Simulation summary

Within r2SCAN meta-GGA, the P_N defect (next to 1 Nb and 5 Ti) in tetragonal Nb3Ti4C3N4 (I4mm) (12.5% P) is found to have a mean density of states in a window of roughly ±0.4 eV centred on EF of 0.401 states/eV per atom.
tetragonal CoGdC (P42/mmc) was studied in optB86b-vdW+U, where its mean density of states in a window of roughly ±0.4 eV centred on EF equals 0.721 states/eV per atom, its spin polarization near the Fermi level equals 17.49 % and its maximum atom-resolved spin moment equals 6.889 μ_B.
Within r2SCAN+rVV10, the (110) surface of ZrCuGa (F-43m) (6.3 Å film) is found to have a surface energy σ of 2.28 J m-2.
tetragonal AlFe5Mn2 (I4/mmm) was studied in HSE06 hybrid DFT (remark: doubtful: it includes the strain energy of another functional's geometry), where its enthalpy of formation equals 0.47 eV/atom.
Within r2SCAN meta-GGA, a (001) slab of monoclinic Ca2Sr5 (C2/m) (9.1 Å film) is found to have a work function Φ of 2.51 eV.
Within r2SCAN meta-GGA, Mg5NiZn4 (P4/mmm) is found to have a mean density of states in a window of roughly ±0.2 eV centred on EF of 0.316 states/eV per atom.
A (100) slab of orthorhombic ordered Hg0.5Zn0.5Se0.5Te0.5 (Pmn21) (8.5 Å film) was studied in N12-SX (remark: doubtful: this k-mesh is coarse for a metal), where its ionisation energy equals 5.52 eV.
Within DFT (PBEsol), the Vac_I⁰ defect in monoclinic Na2HSI (P21/m) (40-atom cell) (remark: doubtful: the moment doesn't fit the electron count, so bands are partly filled on this k-mesh) is found to have a net spin magnetisation per cell of 0.889 μ_B and a maximum atom-resolved spin moment of 0.014 μ_B.
Within HSE06 hybrid DFT, the Zn_Ni defect in rhombohedral Sn4AuNi2 (R-3m) (1 in 8) (remark: doubtful) is found to have a ΔE_sub of 1.17 eV.
Within r2SCAN meta-GGA, a (010) slab of monoclinic Nb2Te3 (P21/m) (8.9 Å film) is found to have an average nearest-neighbor distance of 2.712 angstrom, a slab thickness d between the centres of the outermost atoms of 8.520 angstrom and a minimum interatomic distance of 2.639 angstrom.
A (010) slab of monoclinic Zr4BTe4 (C2/m) (5.6 Å film) was studied in HSEsol, where its mean density of states in a window of roughly ±0.2 eV centred on EF equals 0.273 states/eV per atom.
tetragonal ScCaSb (I4/mmm) was studied in r2SCAN meta-GGA, where its mean atomic volume equals 27.7 Å^3/atom.